Compound  Symmetry  Functional  Result
Cs3Tl3VBr8  R-3m  r²SCAN+U+rVV10  shortest V–Br bond length 2.71 angstrom; shortest Tl–Br bond length 3.29 angstrom; shortest Cs–Br bond length 3.50 angstrom
triclinic C$_{30}$H$_{32}$N$_{6}$NiO$_{4}$P$_{2}$S$_{4}$  P-1  r²SCAN+rVV10  shortest H–C bond length 1.08 angstrom; N–N nearest-neighbor distance 1.31 angstrom; shortest N–C bond length 1.33 angstrom; shortest C–O bond length 1.35 angstrom; C–C nearest-neighbor distance 1.38 angstrom; shortest P–O bond length 1.61 angstrom
orthorhombic B$_{4}$ScW$_{3}$  Pmm2  r²SCAN  B–B nearest-neighbor distance 1.82 angstrom; shortest W–B bond length 2.33 angstrom; shortest Sc–B bond length 2.41 angstrom
orthorhombic F$_{5}$KNa$_{2}$Zn  Immm  r²SCAN  shortest Zn–F bond length 1.96 angstrom; shortest Na–F bond length 2.23 angstrom; shortest K–F bond length 2.88 angstrom
monoclinic Ca$_{2}$GaSn$_{2}$  C2/m  r²SCAN  shortest Ga–Sn bond length 2.79 angstrom; shortest Ca–Sn bond length 3.18 angstrom; shortest Ca–Ga bond length 3.22 angstrom
tetragonal AsSiZr$_{4}$  P4/mcc  r²SCAN  As–As nearest-neighbor distance 2.70 angstrom; Si–Si nearest-neighbor distance 2.70 angstrom; shortest Zr–Si bond length 2.81 angstrom
Pd4Pt2Bi  C2/m  r²SCAN  Pd–Pd nearest-neighbor distance 2.76 angstrom; Pt–Pt nearest-neighbor distance 2.76 angstrom; shortest Pd–Pt bond length 2.77 angstrom; shortest Pd–Bi bond length 2.81 angstrom
HfZr4Cu  P4/mmm  r²SCAN  shortest Zr–Cu bond length 2.84 angstrom; shortest Hf–Zr bond length 3.18 angstrom
C20H20N2O8Zn  P-1  r²SCAN+rVV10  shortest H–O bond length 0.98 angstrom; shortest H–C bond length 1.08 angstrom; shortest C–O bond length 1.24 angstrom; shortest N–C bond length 1.34 angstrom; C–C nearest-neighbor distance 1.38 angstrom; shortest Zn–O bond length 2.10 angstrom
monoclinic CrSe$_{6}$Tl$_{2}$Zr$_{2}$  C2/m  r²SCAN+rVV10  shortest Cr–Se bond length 2.59 angstrom; shortest Zr–Se bond length 2.67 angstrom; shortest Tl–Se bond length 3.22 angstrom
triclinic Na$_{4}$NiO$_{6}$Po  P-1  r²SCAN+U  shortest Po–O bond length 2.02 angstrom; shortest Ni–O bond length 2.10 angstrom; shortest Na–O bond length 2.26 angstrom
monoclinic LiNa$_{4}$O$_{8}$V$_{3}$  C2/m  r²SCAN+U  shortest V–O bond length 1.89 angstrom; shortest Li–O bond length 2.07 angstrom; shortest Na–O bond length 2.25 angstrom